[a test of r2SCAN+U's magnetic order (no splitting calculated)] CrAsO4 (space group No. 113): mean altermagnetic splitting in HSE06 = 0.000 eV
[r²SCAN] Mn3Au11 (space group No. 12): volume = 17 Å³ per atom
[r²SCAN] RbUN2 (space group No. 74): net moment = 0.0 μB per atom
[r²SCAN] Sr7Fe2O10 (space group R-3m): net moment = 0.0 μB per atom
[r²SCAN] CuMo2Te2I (space group No. 187): theoretical band gap = 0.0 eV
[r2SCAN+rVV10] TlLuTe2 (space group No. 160): density = 7.88 g/cm³, energy above competing phases = 15 meV/atom, cohesive energy = 4.10 eV/atom [measured: TlLuTe2 (α-NaFeO2 type, R-3m): density 7.73 g/cm³ (X-ray density)]
[r²SCAN] Ra2FeO4 (space group C2/m): density = 7.36 g/cm³, energy above competing phases = 41 meV/atom, cohesive energy = 5.01 eV/atom
[r²SCAN] Rb2NiP2 (space group No. 63): electronic permittivity by r2SCAN = 6.74